Computed values

* free-standing ZrO2 slab (parent phase: polar orthorhombic Pca21, orientation: (001), cation layers: 6), polar axis along c, bare slab, optimized in-plane lattice constants, areas and face labels from the as-cut cell and its polarization: HSE06 on r²SCAN+rVV10 geometries (remark: not checked against measurements; the film left that phase as it relaxed, and what it became depends on the search) surface excess energy per unit area relative to the parent crystal, averaged over both sides 0.761 J m-2, ΔE_tot w.r.t. the bulk P21/c phase 273.9 meV per cation, vacuum level step across the film (positive-polarization side minus negative-polarization side) 0.01 eV
* a free-standing (110) film of 8 cation layers cut from polar orthorhombic (Pca21) Hf0.5Zr0.5O2, polar axis c, Hf and Zr in alternate planes, with 1 NH3 taken up on each face per 37 Å² cell: one-shot HSE06 on r²SCAN+rVV10 orbitals and geometries (remark: not checked against measurements; sensitive to the arrangement of H; the k-mesh can miss a band edge) E_vac − E_VBM averaged over both surfaces 6.66 eV, mean electron affinity of the two faces 1.13 eV, computed electronic band gap (counting any surface states) 5.5 eV
* beta-Ga2O3 (C2/m) containing 1.6×10²¹ iodine atoms per cubic centimeter in place of 2.78% of its oxygen atoms, periodic array of neutral dopants, site beside 3 Ga (1 of them tetrahedral), at the undoped r2SCAN lattice, no spin-orbit coupling: HSE06 on r²SCAN geometries (remark: not checked against measurements; forms that distort the whole host were lower) root-mean-square matrix element for electron scattering by dopants, multiplied by the cell volume, at wavevector transfer 0.67 Å⁻¹ and 1.21 eV from the band edge 91 eV Å³
* the aqueous reaction HF + SiH3(GeH3) → GeH2F(SiH3) + H2, undissociated molecules at 1 mol/L in pure water, no explicit solvent: PBE0-D3(BJ)/SMD//B3LYP-D4 (remark: checked against only a few measurements; the continuum hydrates HF too weakly) change in Gibbs energy on reaction at 25 °C -16.9 kJ/mol
* single As dopant replacing a host atom 3.7 Å under the Rh(100) surface: BEEF-vdW on rescaled rev-vdW-DF2 geometries (remark: the same calculation in rev-vdW-DF2 missed its lab check on pure metals) substitution energy of As for Rh (As referenced to gas-phase AsH3 minus 3/2 H2, Rh to solid Rh) -0.77 eV
* bare Co(0001), inhibitor layer of acetic acid (bound by AcOH → C2H3O2* + ½ H2), 1.47 nm² cell, 0.7 molecules per nm²: r²SCAN+rVV10 van der Waals surface coverage 0.11, diameter of the largest pinhole in the layer 10.6 Å, mean z_top of the molecules above the surface 4.6 Å
* MnCl(CO)2⁺ + CO + 2e⁻ channel in electron ionization of gas-phase MnCl(CO)3: B2GP-PLYP-D3(BJ)//ωB97X-D3(BJ) (remark: not checked against measurements) E_th (thermochemical, 0 K) 8.47 eV
* antiperovskite La3AlC: r2SCAN a-axis lattice constant 5.220 Å
* bcc Ta, Mo–vacancy pair, at the global minimum of its migration energy profile: PBEsol (remark: this method missed its lab check) relaxation volume -10.4 Å^3
* zincblende AlP (F-43m), substitutional Sn impurity at the Al site, charge state +1, free-carrier scattering neglected, defect concentration 1 × 10²⁰ cm⁻³: HSE06 (partly with r²SCAN force constants) + T-matrix and Boltzmann transport (remark: the same calculation in r2SCAN missed its lab check on dopants that give free carriers; the defect's scattering is probably a little low) κ_L (300 K, boundary MFP 20 nm) 11.2 W/(m K), κ_L (300 K, boundary MFP 100 nm) 21.8 W/(m K), κ_L (300 K, boundary MFP 1000 nm) 33.2 W/(m K)
* amorphous HfO2 with 6.7 OH per 100 Å² of surface, tricarbonyl(trimethylenemethane)ruthenium adsorbed on a full inhibitor layer of trimethoxy(propyl)silane (bound by Si(nPr)(OMe)3 + H* → SiC5H13O2* + CH4O; 2.5 per nm²), less one molecule per cell,, cell footprint 1.19 nm², gas pressure set to 10 Pa: transition-state theory on optB88-vdW//r²SCAN+rVV10 (remark: not checked against measurements; one patch of a glass that a learned potential made; with estimated vibrations) common logarithm of the fraction of sites occupied by the intact molecule at equilibrium at 250 °C, disregarding reactions -5.8
* ZnO(10-10) (wurtzite, P6_3mc, bare surface), ligand transfer O* + Htfac → O-H* + tfac* (tfac = trifluoroacetylacetonate), which hands tfac to a top Zn atom (originally bonded to 3 O), cell area 1.34 nm²: rev-vdW-DF2//r²SCAN+rVV10 (remark: not checked against measurements; a higher saddle may lie on the way; a lower path may exist; the saddle covers only a later part of the step; the saddle covers only part of the step; the saddle may be that of another motion) transition-state energy relative to the final state, E_TS − E_FS 0.37 eV
* gas-phase EI fragmentation pathway MoO2(OH) + e⁻ → MoO(OH) + O⁺ + 2e⁻: PBE0-D3(BJ)//ωB97X-D3(BJ) (remark: not checked against measurements) E_th (thermochemical, 0 K) 19.93 eV
* fluorine incorporated in place of oxygen in an amorphous InGaZnO4 network quenched at 3 kelvin per picosecond, threefold O site in the pristine host, with Ga at 1.87 Å, Zn at 2.06 Å and In at 2.12 Å: r2SCAN (remark: a learned potential made the glass; not checked against measurements; one site in one model; includes a lasting rearrangement of the glass) E_c − ε(-1/+1) -0.96 eV
* W2C (P-31m), Ag dissolved, chemical potentials bounded by the elemental phases or spontaneous vacancy formation, competing compounds not considered: optB86b-vdW on r²SCAN geometries (remark: the same calculation in r2SCAN missed its lab check) activation energy for W-vacancy-mediated diffusion at equilibrium under W-rich conditions, referenced to the most stable site 4.47 eV, Q (V_W mechanism, equilibrium, C-rich, from the most stable site) 4.39 eV
* hexagonal close-packed Ti, single-crystalline, specularity parameter p = 0, average over crystal orientations: PBEsol + a Boltzmann size-effect model (remark: not checked against measurements; the lattice has imaginary phonons at 295 K in one or more functionals) electrical resistivity at T = 295 K for a square cross-section interconnect line with 5 nm width 70.6 μΩ-cm, electrical resistivity at T = 295 K for a square cross-section interconnect line with 10 nm width 59.0 μΩ-cm, electrical resistivity at T = 295 K for a square cross-section interconnect line with 20 nm width 53.4 μΩ-cm, electrical resistivity at T = 295 K for a square cross-section interconnect line with 50 nm width 50.3 μΩ-cm